## Al<sub>3</sub>CuRu<sub>2</sub> (P4/nmm, tetragonal)
GGA-PBEsol results
elastic tensor component C<sub>33</sub>: 297.0 GPa
elastic tensor component C<sub>44</sub>: 113.1 GPa
Poisson's ratio (Hill): 0.284
polycrystalline longitudinal elastic wave velocity v<sub>l</sub>: 6.541 km s⁻¹
polycrystalline shear wave velocity: 3.590 km s⁻¹
Debye temperature (elastic): 506.1 K

## BaP<sub>2</sub>Pd<sub>2</sub>Sr (P-3m1, trigonal)
GGA-PBEsol results
elastic tensor component C<sub>33</sub>: 105.8 GPa
elastic tensor component C<sub>44</sub>: 31.28 GPa
Poisson's ratio (Hill): 0.321
polycrystalline longitudinal elastic wave velocity v<sub>l</sub>: 4.458 km s⁻¹
polycrystalline shear wave velocity: 2.288 km s⁻¹
Debye temperature (elastic): 270.4 K

## S<sub>8</sub>SiZr<sub>3</sub> (P-3m1, trigonal)
r2SCAN+D3(BJ) results
elastic tensor component C<sub>33</sub>: 33.41 GPa
elastic tensor component C<sub>44</sub>: 8.92 GPa
energy relative to the composition-weighted average of SiS<sub>2</sub> and ZrS<sub>2</sub> in their P-3m1 forms: 97.43 meV/atom
Poisson's ratio (Hill): 0.239

## BiGeTe<sub>3</sub> (P-31m, trigonal)
r2SCAN+D3(BJ) results
elastic tensor component C<sub>33</sub>: 24.93 GPa
elastic tensor component C<sub>44</sub>: 9.22 GPa
Poisson's ratio (Hill): 0.269

## B<sub>2</sub>C<sub>2</sub>Sr (I4/mcm, tetragonal)
GGA-PBEsol results
elastic tensor component C<sub>33</sub>: 155.2 GPa
elastic tensor component C<sub>44</sub>: 61.63 GPa
Poisson's ratio (Hill): 0.211
polycrystalline longitudinal elastic wave velocity v<sub>l</sub>: 8.333 km s⁻¹
polycrystalline shear wave velocity: 5.043 km s⁻¹
Debye temperature (elastic): 732.6 K

## Ba<sub>2</sub>InSr (P4/mmm, tetragonal)
GGA-PBEsol results
elastic tensor component C<sub>33</sub>: 17.23 GPa
elastic tensor component C<sub>44</sub>: 12.61 GPa
Poisson's ratio (Hill): 0.233

## Zr4AuAs (P4/mcc)
GGA-PBEsol results
elastic tensor component C<sub>33</sub>: 179.1 GPa
elastic tensor component C<sub>44</sub>: 81.43 GPa
Poisson's ratio (Hill): 0.300
polycrystalline longitudinal elastic wave velocity v<sub>l</sub>: 4.883 km s⁻¹
polycrystalline shear wave velocity: 2.609 km s⁻¹
Debye temperature (elastic): 320.2 K

## Mo<sub>5</sub>Nb<sub>2</sub>V (I4/mmm, tetragonal)
GGA-PBEsol results
elastic tensor component C<sub>33</sub>: 433.5 GPa
elastic tensor component C<sub>44</sub>: 77.39 GPa
Poisson's ratio (Hill): 0.321

## C<sub>4</sub>TaZr<sub>4</sub> (I4/m, tetragonal)
GGA-PBEsol results
elastic tensor component C<sub>33</sub>: 393.2 GPa
elastic tensor component C<sub>44</sub>: 110.8 GPa
Poisson's ratio (Hill): 0.236
polycrystalline longitudinal elastic wave velocity v<sub>l</sub>: 6.948 km s⁻¹
polycrystalline shear wave velocity: 4.085 km s⁻¹
Debye temperature (elastic): 563.7 K

## TiZrO (P3m1)
GGA-PBEsol results
elastic tensor component C<sub>33</sub>: 318.8 GPa
elastic tensor component C<sub>44</sub>: 88.11 GPa
Poisson's ratio (Hill): 0.285
polycrystalline longitudinal elastic wave velocity v<sub>l</sub>: 6.956 km s⁻¹
polycrystalline shear wave velocity: 3.814 km s⁻¹
Debye temperature (elastic): 527.2 K

## BRh<sub>3</sub>Sn (P4/mbm, tetragonal)
GGA-PBEsol results
elastic tensor component C<sub>33</sub>: 359.6 GPa
elastic tensor component C<sub>44</sub>: 63.93 GPa
Poisson's ratio (Hill): 0.348
polycrystalline longitudinal elastic wave velocity v<sub>l</sub>: 5.546 km s⁻¹
polycrystalline shear wave velocity: 2.676 km s⁻¹
Debye temperature (elastic): 374.2 K

## Mg<sub>2</sub>SiSnSr (I4mm, tetragonal)
GGA-PBEsol results
elastic tensor component C<sub>33</sub>: 86.53 GPa
elastic tensor component C<sub>44</sub>: 21.11 GPa
Poisson's ratio (Hill): 0.280
polycrystalline longitudinal elastic wave velocity v<sub>l</sub>: 4.586 km s⁻¹
polycrystalline shear wave velocity: 2.536 km s⁻¹
Debye temperature (elastic): 288.6 K

## LiLuS<sub>2</sub> (I4<sub>1</sub>/amd, tetragonal)
GGA-PBEsol results
elastic tensor component C<sub>33</sub>: 84.88 GPa
elastic tensor component C<sub>44</sub>: 36.31 GPa
Poisson's ratio (Hill): 0.216
polycrystalline longitudinal elastic wave velocity v<sub>l</sub>: 4.728 km s⁻¹
polycrystalline shear wave velocity: 2.845 km s⁻¹
Debye temperature (elastic): 352.3 K

## Ni<sub>7</sub>W<sub>6</sub> (R-3m, rhombohedral)
GGA-PBEsol results
elastic tensor component C<sub>33</sub>: 527.6 GPa
elastic tensor component C<sub>44</sub>: 109.3 GPa
Poisson's ratio (Hill): 0.328
polycrystalline longitudinal elastic wave velocity v<sub>l</sub>: 5.420 km s⁻¹
polycrystalline shear wave velocity: 2.743 km s⁻¹
Debye temperature (elastic): 393.7 K

## BaPdSr<sub>3</sub> (I4mm, tetragonal)
GGA-PBEsol results
elastic tensor component C<sub>33</sub>: 21.72 GPa
elastic tensor component C<sub>44</sub>: 9.53 GPa
Poisson's ratio (Hill): 0.229
polycrystalline longitudinal elastic wave velocity v<sub>l</sub>: 2.804 km s⁻¹
polycrystalline shear wave velocity: 1.663 km s⁻¹
Debye temperature (elastic): 154.3 K

## Ta2TiSiC4 (P3m1)
GGA-PBEsol results
elastic tensor component C<sub>33</sub>: 343.3 GPa
elastic tensor component C<sub>44</sub>: 52.36 GPa
Poisson's ratio (Hill): 0.334
polycrystalline longitudinal elastic wave velocity v<sub>l</sub>: 6.167 km s⁻¹
polycrystalline shear wave velocity: 3.078 km s⁻¹
Debye temperature (elastic): 440.1 K

## Fe<sub>2</sub>MoV<sub>5</sub> (I4/mmm, tetragonal)
GGA-PBEsol results
elastic tensor component C<sub>33</sub>: 433.4 GPa
elastic tensor component C<sub>44</sub>: 76.39 GPa
Poisson's ratio (Hill): 0.315

## Ga<sub>4</sub>Rh<sub>5</sub>Ti (P4/mmm, tetragonal)
GGA-PBEsol results
elastic tensor component C<sub>33</sub>: 286.5 GPa
elastic tensor component C<sub>44</sub>: 87.30 GPa
Poisson's ratio (Hill): 0.333
polycrystalline longitudinal elastic wave velocity v<sub>l</sub>: 5.576 km s⁻¹
polycrystalline shear wave velocity: 2.793 km s⁻¹
Debye temperature (elastic): 390.4 K

## CoIr<sub>8</sub> (I4/mmm, tetragonal)
r²SCAN results
elastic tensor component C<sub>33</sub>: 605.1 GPa
elastic tensor component C<sub>44</sub>: 261.8 GPa
Poisson's ratio (Hill): 0.245
polycrystalline longitudinal elastic wave velocity v<sub>l</sub>: 5.585 km s⁻¹
polycrystalline shear wave velocity: 3.245 km s⁻¹
Debye temperature (elastic): 446.9 K

## Pd<sub>5</sub>Pt<sub>4</sub>Zn<sub>4</sub> (I4/m, tetragonal)
GGA-PBEsol results
elastic tensor component C<sub>33</sub>: 259.0 GPa
elastic tensor component C<sub>44</sub>: 91.88 GPa
Poisson's ratio (Hill): 0.367
polycrystalline longitudinal elastic wave velocity v<sub>l</sub>: 4.438 km s⁻¹
polycrystalline shear wave velocity: 2.031 km s⁻¹
Debye temperature (elastic): 281.4 K

## Mg<sub>2</sub>O<sub>8</sub>P<sub>2</sub>Sr (P-3, trigonal)
GGA-PBEsol results
elastic tensor component C<sub>33</sub>: 116.1 GPa
elastic tensor component C<sub>44</sub>: 24.99 GPa
Poisson's ratio (Hill): 0.344
polycrystalline longitudinal elastic wave velocity v<sub>l</sub>: 6.298 km s⁻¹
polycrystalline shear wave velocity: 3.068 km s⁻¹
Debye temperature (elastic): 422.8 K

## NiZnGa (P42/mmc)
HSE results
elastic tensor component C<sub>33</sub>: 250.9 GPa
elastic tensor component C<sub>44</sub>: 53.04 GPa
Poisson's ratio (Hill): 0.283

## η-N<sub>2</sub>Ti<sub>3</sub> (R-3m, rhombohedral)
GGA-PBEsol results
elastic tensor component C<sub>33</sub>: 423.6 GPa
elastic tensor component C<sub>44</sub>: 62.92 GPa
Poisson's ratio (Hill): 0.301
polycrystalline longitudinal elastic wave velocity v<sub>l</sub>: 8.152 km s⁻¹
polycrystalline shear wave velocity: 4.352 km s⁻¹
Debye temperature (elastic): 652.2 K

## AgMg<sub>6</sub>Rh (I4/mmm, tetragonal)
GGA-PBEsol results
elastic tensor component C<sub>33</sub>: 60.64 GPa
elastic tensor component C<sub>44</sub>: 52.96 GPa
Poisson's ratio (Hill): 0.255
polycrystalline longitudinal elastic wave velocity v<sub>l</sub>: 4.987 km s⁻¹
polycrystalline shear wave velocity: 2.860 km s⁻¹
Debye temperature (elastic): 354.3 K

## La3NiAl5 (P-62m)
GGA-PBEsol results
elastic tensor component C<sub>33</sub>: 104.2 GPa
elastic tensor component C<sub>44</sub>: 63.92 GPa
Poisson's ratio (Hill): 0.267

## Pt<sub>5</sub>Zn (P4/mmm, tetragonal)
GGA-PBEsol results
elastic tensor component C<sub>33</sub>: 314.2 GPa
elastic tensor component C<sub>44</sub>: 79.77 GPa
Poisson's ratio (Hill): 0.378
polycrystalline longitudinal elastic wave velocity v<sub>l</sub>: 4.212 km s⁻¹
polycrystalline shear wave velocity: 1.866 km s⁻¹
Debye temperature (elastic): 256.0 K

## Au<sub>2</sub>InLa (P6<sub>3</sub>/mmc, hexagonal)
GGA-PBEsol results
elastic tensor component C<sub>33</sub>: 141.1 GPa
elastic tensor component C<sub>44</sub>: 29.74 GPa
Poisson's ratio (Hill): 0.351
polycrystalline longitudinal elastic wave velocity v<sub>l</sub>: 3.386 km s⁻¹
polycrystalline shear wave velocity: 1.622 km s⁻¹
Debye temperature (elastic): 190.8 K

## AgCu<sub>4</sub>Pt<sub>2</sub> (R3m, rhombohedral)
GGA-PBEsol results
elastic tensor component C<sub>33</sub>: 302.4 GPa
elastic tensor component C<sub>44</sub>: 50.01 GPa
Poisson's ratio (Hill): 0.334
polycrystalline longitudinal elastic wave velocity v<sub>l</sub>: 4.637 km s⁻¹
polycrystalline shear wave velocity: 2.314 km s⁻¹
Debye temperature (elastic): 326.0 K

## Cu<sub>19</sub>Pd (P4/mmm, tetragonal)
GGA-PBEsol results
elastic tensor component C<sub>33</sub>: 209.9 GPa
elastic tensor component C<sub>44</sub>: 99.92 GPa
Poisson's ratio (Hill): 0.338

## BaLaSi<sub>2</sub>Zn<sub>2</sub> (P-3m1, trigonal)
GGA-PBEsol results
elastic tensor component C<sub>33</sub>: 99.31 GPa
elastic tensor component C<sub>44</sub>: 39.06 GPa
Poisson's ratio (Hill): 0.216
polycrystalline longitudinal elastic wave velocity v<sub>l</sub>: 4.783 km s⁻¹
polycrystalline shear wave velocity: 2.877 km s⁻¹
Debye temperature (elastic): 329.8 K

## Al<sub>4</sub>GaY<sub>5</sub> (P4/mmm, tetragonal)
GGA-PBEsol results
elastic tensor component C<sub>33</sub>: 86.10 GPa
elastic tensor component C<sub>44</sub>: 66.98 GPa
Poisson's ratio (Hill): 0.274
polycrystalline longitudinal elastic wave velocity v<sub>l</sub>: 5.056 km s⁻¹
polycrystalline shear wave velocity: 2.819 km s⁻¹
Debye temperature (elastic): 331.1 K

## MoNbSn<sub>4</sub> (I4/mcm, tetragonal)
HSE results
elastic tensor component C<sub>33</sub>: 258.6 GPa
elastic tensor component C<sub>44</sub>: 65.92 GPa
Poisson's ratio (Hill): 0.248